Calculated properties

Q: What does G0W0@ωB97X-D3(BJ)//ωB97X-D3(BJ) give for gaseous CO(OH)2 (name: carbonic acid) (remark: not checked against measurements)?
A: The E_B of occupied level 9 (numbered from the HOMO, degenerate levels grouped) is 22.9 eV, the E_B of occupied level 10 (numbered from the HOMO, degenerate levels grouped) is 32.1 eV, the E_B of occupied level 11 (numbered from the HOMO, degenerate levels grouped) is 33.5 eV and the E_B of occupied level 12 (numbered from the HOMO, degenerate levels grouped) is 35.9 eV.

Q: What does r²SCAN give for dissolved Os in NbN (space group P-6m2) (rich limits set by the pure elements or spontaneous vacancies, ignoring other compounds) (remark: not checked against measurements)?
A: The equilibrium activation energy for diffusion by the interstitial mechanism, relative to its most stable site (Nb-rich limit) is 8.58 eV and the equilibrium activation energy for diffusion by the interstitial mechanism, relative to its most stable site (N-rich limit) is 11.24 eV.

Task: estimate the r2SCAN+rVV10 on rescaled rev-vdW-DF2 geometries result for inward migration of S at the IrSi(011) surface with Si termination (axes b < a < c, 1.3 S atoms/nm², from its most stable site on the surface to that up to 2.15 Å deep) (remark: not checked against measurements; a whole plane shifted sideways, so it may depend on the slab's size; a lower route may have been missed; the saddle leads to a state with a displaced host atom).
Answer: energy barrier for the entire pathway, neglecting zero-point vibrational energy 4.71 eV

Q: What does r2SCAN+rVV10 give for the IrO2/o-Hf0.5Zr0.5O2/IrO2 stack in short circuit ((001)-oriented Pca2_1 film, O-terminated (100) electrodes) (8 cation planes thick, ordered alloy, rutile IrO2 strained to fit the film, abrupt single-domain model, polarization counted from cubic fluorite, with 1/2 O added and 1/2 H added for each outermost cation at its top interface, polarized away from the top interface, at the interface that the polarization points away from) (remark: not checked against measurements; the film reconstructed here)?
A: The areal density of O-H bonds is 2.5 per nm², the shortest length of O-H bonds is 0.97 Å and the mean length of O-H bonds is 0.98 Å.

Q: What does PBEsol ΔSCF on r2SCAN+rVV10 geometries give for an O atom (bonded to 3 Ta of the surface) of reacted acetic acid (split into C2H3O (on Ta), O (on Ta) and H (on Ta)) on bare θ-TaN(0001), ending in Ta (coverage 1.12 per nm²) (remark: not checked against measurements; the surface is metastable, as it has a lower form; other products may be lower)?
A: The ΔBE(O 1s) vs. O bonded to C in AcOH(g) (adsorbate-free surface work function Φ added) is -2.33 eV.

Task: estimate the RPBE//rev-vdW-DF2 result for the reaction Zr(N(CH3)2)3(Cp)* → Zr(cyclo[CCHCHCHCH])(N(CH3)2)3* + H* on Al-terminated D023-ZrAl3(110) (remark: the reactant is unbound in this method, so this means little).
Answer: forward activation barrier from the adsorbed reactant 0.83 eV

Q: What does LDA give for antipolar ZrO2 (Pbca) with Al at 12.5% of cation sites and 3.12% of O sites left vacant for charge compensation, dopants filling neighbouring cation planes sequentially, planes normal to b of the polar phase (stress-free, Zr28Al4O62 cell) (remark: not checked against measurements)?
A: The shortest cell edge in the pseudocubic setting is 4.932 Å, the intermediate pseudocubic lattice constant is 5.000 Å and the maximum pseudocubic lattice parameter is 5.168 Å.

Q: What does PBEsol (partly with r2SCAN force constants) + T-matrix and Boltzmann transport give for the Ti_C defect in zinc-blende SiC (charge +1, 1 unpaired electron, Ti relaxed off the site, like an interstitial beside a vacancy, no free-carrier scattering) (remark: the same calculation in r2SCAN missed its lab check on dopants that give free carriers; the defect's scattering is probably a little low; leaves out scattering by the defect's spin or reorientation; may not be converged in the phonon mesh; rough, as it's largely extrapolated to long waves; from a small supercell, whose images affect the defect strongly; sensitive to a small gap between the defect's levels)?
A: The lattice thermal conductivity at room temperature for a defect concentration of 1 × 10²¹ cm⁻³ is 69.7 W/(m·K).

Q: What does r²SCAN give for one impact of a neutral 50 eV Ar atom on Br-terminated Si(100)-(2×1) (one Br per dimer atom) (incident at 55° from the normal, on a line that passes 1.80 Å from Br 2.1 Å above the top and 1.84 Å from Br 2.1 Å above the top, slab at 0 K, at the moment of the greatest force on the projectile) (remark: not checked against measurements; one trajectory, not a mean)?
A: The E_pot relative to the resting slab plus the isolated projectile is 22.37 eV.

Q: What does HSE06 on r2SCAN geometries give for an O atom (neighbours Zn at 1.86 Å (which has 4 O), Ga at 1.88 Å (4 O), Ga at 2.00 Å (5 O); 3.58 Å from the defect) at an O vacancy with one H 2.3 Å away (charge -1; as H on metal; the missing O was bonded to 2 In and 1 Ga; the metals nearest to the vacant site are Ga at 1.4 Å, In at 1.8 Å, In at 2.2 Å, Ga at 3.3 Å and Zn at 3.5 Å) in amorphous InGaZnO4 (cooled at 3 K/ps) (remark: such values missed their lab check; a learned potential made the glass; metals trap two of the electrons, and in HSE06 such forms are almost never as stable as charge +1)?
A: The C_Q(¹⁷O) is 3.25 MHz and the EFG tensor asymmetry is 0.28.

Task: estimate the transition-state theory on RPBE//r2SCAN+rVV10 result for the etch step (*N)2(*NH)Ge(NH2) + HCl(g) → (*N)2(*NH)GeCl + NH3(g) (HCl replacing NH2; Ge in place of the reacting Si atom) on (0001)-oriented β-Si3N4 covered by NH2 and NH species at respective areal densities of 6.0 and 6.0 per nm² (1.50 nm² cell) (remark: r2SCAN+rVV10 missed its lab check on barriers; a higher saddle may lie on the way; a proton is already shared or passed in the adsorbed state; the saddle covers only a later part of the step; this method's largest rise lies between other states).
Answer: log10 of the rate constant in s⁻¹ for reaction from the adsorbed state at 25 °C -8.2, log10 of the rate constant in s⁻¹ for reaction from the adsorbed state at 250 °C 0.9 and log10 of the rate constant in s⁻¹ for reaction from the adsorbed state at 600 °C 5.8

Q: What does PBEsol on r2SCAN geometries give for vanadium incorporated on the Hf sublattice in HfB2 (space group P6/mmm) (rich limits set by the pure elements or spontaneous vacancies, ignoring other compounds) (remark: not checked against measurements; may not be converged with the cell's size)?
A: The defect formation energy of dissolved V, Hf-rich chemical potentials, bulk V reference is 1.72 eV and the defect formation energy of dissolved V, B-rich chemical potentials, bulk V reference is -1.52 eV.

Task: estimate the transition-state theory with Eckart tunneling on ωB97M-V//ωB97X-D3(BJ) result for the gas-phase ligand exchange SiH2I2 + BBr3 → SiHBrI2 + BHBr2 (remark: not checked against measurements).
Answer: log10 of the bimolecular rate constant in cm³/(molecule·s) at 100 °C (high-pressure limit) -26.8, log10 of the bimolecular rate constant in cm³/(molecule·s) at 200 °C (high-pressure limit) -24.4, log10 of the bimolecular rate constant in cm³/(molecule·s) at 300 °C (high-pressure limit) -22.9 and log10 of the bimolecular rate constant in cm³/(molecule·s) at 400 °C (high-pressure limit) -21.8

Q: What does DD-RSH-CAM give for interstitial N in rhombohedral LaAlO3 (space group R-3c) (remark: a lower state may be missing; this method missed its lab check on levels)?
A: The zero-phonon line energy E_ZPL for capture of a hole by the defect with charge -1 is 3.52 eV, the relaxation energy for hole capture in charge state -1 is 1.36 eV, the mean phonon energy ħω for hole capture at q = -1 is 87 meV, the lower-bound estimate of the Huang–Rhys parameter S for hole trapping in charge state -1 is 15.7, the classical barrier for nonradiative hole capture in charge state -1 is 0.86 eV and the free-to-bound emission peak (radiative hole capture, initial q = -1) is 2.17 eV.

Q: What does HSE06 on r2SCAN geometries give for an O atom (of a hydroxyl; neighbours Zn at 1.90 Å (which has 4 O), Zn at 1.95 Å (4 O), Ga at 2.26 Å (5 O); H at 1.005 Å; 1.01 Å from the defect) at interstitial H (charge +1; as a hydroxyl; nearest metals Ga at 2.3 Å, Zn at 2.4 Å, Zn at 2.4 Å, Ga at 2.7 Å and Ga at 3.0 Å) in amorphous multicomponent oxide with In, Ga and Zn cations in a mole ratio of 1:4:1 (remark: such values missed their lab check; a learned potential made the glass)?
A: The C_Q(¹⁷O) is -4.13 MHz and the EFG tensor asymmetry is 0.56.

Task: estimate the r²SCAN result for vacancy-assisted Zn migration in W2C (space group P-31m) (on W's site, paired with a vacancy of W) (remark: not checked against measurements; activation energies built on it missed their lab check).
Answer: migration energy along [001] 2.92 eV, upper bound on the migration barrier for three-dimensional diffusion 3.33 eV and highest transition-state energy among the impurity hops, referenced to the ground-state impurity–vacancy complex 2.44 eV

Q: What does binary-encounter-Bethe (BEB) theory on G0W0 levels//ωB97X-D3(BJ) give for gaseous CF3CHF (name: 1,2,2,2-tetrafluoroethyl radical) (remark: not checked against measurements)?
A: The Maxwellian electron-impact ionization rate coefficient at T_e = 2 eV is 4.2e-17 m³/s, the Maxwellian electron-impact ionization rate coefficient at T_e = 3 eV is 4.6e-16 m³/s, the Maxwellian electron-impact ionization rate coefficient at T_e = 5 eV is 4.4e-15 m³/s and the Maxwellian electron-impact ionization rate coefficient at T_e = 10 eV is 3.3e-14 m³/s.

Q: What does r²SCAN give for C on S's site next to N on S's site in 2H-WS2 (space group P63/mmc) (2H polytype, at the measured lattice, charge -1, C3v symmetry, local vibrational mode: the 3rd highest of 4, 2-fold degenerate)?
A: The harm. freq. is 656 1/cm, the harmonic vibrational frequency ω calculated with the smaller number of displacements used for comparing DFT functionals is 658 1/cm and the harmonic wavenumber after ¹⁴N → ¹⁵N isotopic substitution at the defect N atom is 634 1/cm.

Task: estimate the LAK on r2SCAN geometries result for a Ga atom (bonded to 4 O; to 5 O without the defect; 2.75 Å from the defect) at interstitial H (charge -1; as a hydroxyl; nearest metals Ga at 2.5 Å, Zn at 2.6 Å, Zn at 2.7 Å, Ga at 2.7 Å and Ga at 3.6 Å) in amorphous Ga-Zn-O with Ga:Zn = 1:1 (remark: such values missed their lab check; a learned potential made the glass; metals trap two of the electrons; includes a lasting rearrangement of the glass).
Answer: quadrupole interaction constant C_Q of the ⁷¹Ga nucleus -4.5 MHz

Task: estimate the harmonic transition-state theory on RPBE//rev-vdW-DF2 result for the reaction SiHCl3* → SiHCl2* + Cl* on Ni-terminated δ-Ni2Si(100) (axes b < a < c) precovered with 5.7 Cl per nm² (1.05 nm² cell) (remark: the layer rearranges into a higher form than its reference, and a lower one may exist; the barrier may be too high, as the path starts above the reactants' lowest state).
Answer: log10 of the reverse rate constant in s⁻¹ at 300 °C, per site at unit coverages 2.3

Q: What does rev-vdW-DF2 give for SiH2Cl2 adsorbed on Si-terminated Mo3Si(110) precovered with 8.9 Si per nm² (1.35 nm² cell)?
A: The net charge of the adsorbed species by Bader analysis is -0.04 e, the ΔWF on adsorption is -0.05 eV and the highest unscaled harmonic adsorbate frequency ω_max is 2211 1/cm.

Q: What does HSE give for a near-interface Si dangling bond with three Si back-bonds at HfO2/Si(001) (0.6 Å into the Si from interface 1, the upper (001) face of Si against HfO2, total charge 0, reaction: Si-H + NH3 → Si-NH2 + H2) (remark: one path at one site in one model; the bonds that change differ from those named; not checked against measurements)?
A: The activation barrier in the forward direction is 0.32 eV, the reverse barrier is 0.49 eV and the energy difference between final and initial states, E_f − E_i is -0.17 eV.

Q: What does HSE06-D3//r2SCAN+rVV10 give for NO on the clean wurtzite ZnO(10-10) surface (coverage 0.75 per nm², intact) (remark: not checked against measurements)?
A: The energy of adsorption, negative when adsorption is favorable is -0.40 eV.

Task: estimate the rev-vdW-DF2 result for the band of the antisymmetric Mo-O stretch of O bonded to Mo and Y (2 modes per cell) at the reacting site after the step O-H* + MoO2Cl2 → O-MoO2Cl* + HCl on bixbyite Y2O3(111) hydroxylated to 3.1 bridging OH groups per nm² (1.9 nm² cell) (remark: the product may have lower forms).
Answer: average length of the bonds undergoing the stretching vibration 1.743 Å